## SnS grown in a hydrogen ambient (10^−4 bar, 700 °C, anion share 1) with Na at a doping level of 10^19.95 cm⁻³ and given a post-growth anneal at 350 °C
HSE (33% exact exchange) defect energies in mass action results
remark: hydrogen from H2 or its compound with the anion, whichever gives it the lower chemical potential
log10 of the free hole concentration p in cm⁻³: 20.01
μ − μ_sat: -0.112 eV

## GaAs grown at 800 °C (anion share 0.45) with Be at a doping level of 10^18.8 cm⁻³
Our DFT code (r²SCAN) results
log10 of the free hole concentration p in cm⁻³: 18.80
log₁₀ of the solute saturation concentration in cm⁻³: 20.52
μ − μ_sat: -0.817 eV

## Ga-doped Ge (10^20.16 cm⁻³) grown at 900 °C
HSE (25% exact exchange in Si, 33% in Ge) defect energies with mass action results
log10 of the free hole concentration p in cm⁻³: 20.16
μ − μ_sat: -0.418 eV

## 4H-SiC, doped with 10^19.2 cm⁻³ Al, grown at 1600 °C with anion share 1 and 10^−1 bar of hydrogen, annealed at 1200 °C
VASP (PBEsol with hybrid band edges) results
remark: hydrogen from H2 or its compound with the anion, whichever gives it the lower chemical potential
log10 of the free hole concentration p in cm⁻³: 16.80
log10 of the compensating charge density in cm⁻³: 15.95
μ − μ_sat: -0.162 eV

## GaSb, doped with 10^18.2 cm⁻³ Zn, grown at 400 °C with anion share 0.4 and 10^−3 bar of hydrogen, annealed at 350 °C
HSE (33% exact exchange) defect energies in mass action results
log10 of the free hole concentration p in cm⁻³: 18.20
log₁₀ of the solute saturation concentration in cm⁻³: 20.14
μ − μ_sat: -0.621 eV

## GaSe grown at 900 °C (anion share 0.85) with Zn at a doping level of 10^18.5 cm⁻³
HSE06 defect energies in mass action results
log10 of the free hole concentration p in cm⁻³: 16.58
log10 of the compensating charge density in cm⁻³: 16.36
log₁₀ of the solute saturation concentration in cm⁻³: 18.03
μ − μ_sat: 0.178 eV

## ZnTe, doped with 10^17 cm⁻³ Na, grown at 1000 °C with anion share 0.95
Our DFT code (r²SCAN) results
log10 of the free hole concentration p in cm⁻³: 19.38
acceptor level E_A: 0.0447 eV
log₁₀ of the solute saturation concentration in cm⁻³: 18.95
μ − μ_sat: -0.495 eV

## AlSb, doped with 10^18.5 cm⁻³ Mg, grown at 525 °C with anion share 0.5 and 10^−2.5 bar of hydrogen
Our DFT code (r²SCAN) results
log10 of the free hole concentration p in cm⁻³: 18.50
log₁₀ of the solute saturation concentration in cm⁻³: 19.08
μ − μ_sat: -0.187 eV

## GaP grown at 650 °C (anion share 0.5) with Zn at a doping level of 10^17.24 cm⁻³
HSE (33% exact exchange) defect energies in mass action results
log10 of the free hole concentration p in cm⁻³: 17.20
μ − μ_sat: -0.452 eV

## solid solution of 47 mol% GaAs in InAs, Zn-doped at a level of 10^18.17 cm⁻³, grown under hydrogen (10^−1 bar, 600 °C, anion share 0.6) and thermally annealed at 400 °C
VASP (PBEsol with hybrid band edges) results
log10 of the free hole concentration p in cm⁻³: 18.13
acceptor level E_A: 0.0190 eV
log10 of the compensating charge density in cm⁻³: 14.43
μ − μ_sat: -0.488 eV

## SnSe grown at 570 °C (anion share 1) with Na at a doping level of 10^19.95 cm⁻³
VASP (PBEsol with hybrid band edges) results
log10 of the free hole concentration p in cm⁻³: 19.95
log₁₀ of the solute saturation concentration in cm⁻³: 20.21
μ − μ_sat: -0.105 eV

## GaAs grown in a hydrogen ambient (10^−1 bar, 700 °C, anion share 0.38) with Zn at a doping level of 10^20.6 cm⁻³ and given a post-growth anneal at 400 °C
VASP (PBEsol) results
log10 of the free hole concentration p in cm⁻³: 20.60